DFT results

Within r2SCAN meta-GGA, HfOZr3(111) surface (space group Pm-3m) (O-terminated, with HfZr3 beneath) is found to have a work function of 4.1 eV. Within r2SCAN meta-GGA, Ho2O14S2Te2Zn(010) surface (space group P-1) (O-terminated, with O and OTe beneath) (remark: 4f levels left out) is found to have a tensile surface stress averaged over directions of 0.3 N/m. Within HSE06 hybrid DFT, a defect pair of a silicon atom occupying an indium lattice site and an indium monovacancy (Si(In)–V(In)) in bixbyite In2O3 (space group Ia-3) is found to have a net spin moment (charge -2) of 0 μB. C14 Laves phase ErOs2(10-10) surface (Er2Os-terminated, with 2 Os beneath) was studied in r2SCAN meta-GGA, where its tensile surface stress averaged over directions equals 3.4 N/m. Within r2SCAN meta-GGA, a self-trapped electron in Bi4O7 (space group P-1) is found to have a trapping energy of 0.58 eV, a level below conduction band of 1.42 eV and a distortion energy of 0.84 eV. Within r²SCAN with HSE06 band edges, an aluminum atom occupying a germanium lattice site (Al(Ge)) in olivine-type GeMg2Se4 (remark: further charges may be stable) is found to have a transition level above valence band (0/-1) of 0.48 eV and a transition level below conduction band (0/-1) of 1.94 eV. Within HSE06 hybrid DFT, a nitrogen atom occupying an oxygen lattice site (N(O)) in AgCsO (space group I4/mmm) is found to have a transition level above valence band (0/-1) of 2.39 eV and a transition level below conduction band (0/-1) of 0.36 eV. A defect pair of a magnesium atom occupying a zinc lattice site and a tungsten atom occupying an indium lattice site (Mg(Zn)–W(In)) in GaInO4Zn (space group P2/m) (long-range-ordered alloy) was studied in HSE06 hybrid DFT (remark: shallow levels aren't counted), where its lowest stable charge equals 1 e. A hydrogen interstitial (H(i)) in PSSe3Y (space group P-1) was studied in r²SCAN+rVV10 with HSE06 band edges (remark: further charges may be stable), where its zero phonon line (hole capture at charge -1) equals 1.49 eV, its relaxation energy (hole capture at charge -1) equals 0.64 eV, its emission peak if radiative (hole capture at charge -1) equals 0.84 eV and its emission width at 300 K (hole capture at charge -1) equals 0.44 eV. Within r²SCAN with HSE06 band edges, an aluminum atom occupying a germanium lattice site (Al(Ge)) in B2CaGeO6 (space group R-3) (remark: further charges may be stable) is found to have a unpaired electrons (charge 0) of 1 and a unpaired electrons (charge -1) of 0.00. Within r²SCAN+rVV10 with HSE06 band edges, an yttrium atom occupying a strontium lattice site (Y(Sr)) in rock salt SrTe (space group Fm-3m) (remark: further charges may be stable) is found to have a unpaired electrons (charge +1) of 0.00 and a unpaired electrons (charge 0) of 1. A nitrogen atom occupying a sulfur lattice site (N(S)) in CdCu2S2Se2Si (space group C2) was studied in r²SCAN with HSE06 band edges (remark: further charges may be stable), where its transition level above valence band (0/-1) equals 0.57 eV and its transition level below conduction band (0/-1) equals 1.29 eV. AlAu2(001) surface (space group Pnma) (Au-terminated, with Au and Al beneath) was studied in r2SCAN meta-GGA, where its tensile surface stress averaged over directions equals 2.3 N/m. Within r2SCAN meta-GGA, AlBiS2(111) surface (space group C2/c) (terminated by 2 S, with Bi beneath) is found to have a tensile surface stress averaged over directions of 0.2 N/m. A defect pair of a fluorine atom occupying an oxygen lattice site and an antimony atom occupying a tin lattice site (F(O)–Sb(Sn)) in rutile O2Sn was studied in HSE06 hybrid DFT (remark: at or just beyond a band edge in HSE06), where its transition level above valence band (+2/0) equals 2.89 eV and its transition level below conduction band (+2/0) equals -0.05 eV. Within r²SCAN+rVV10, a random solid solution of Hf0.952Pt0.048Se2 (space group P-3m1) is found to have a volume of 25 Å³/atom.